DFT results

Q: What does AM05 give for Y2CuGa (P4/mmm)?
A: The density of states within about 0.4 eV of the Fermi level is 0.735 states/eV per atom.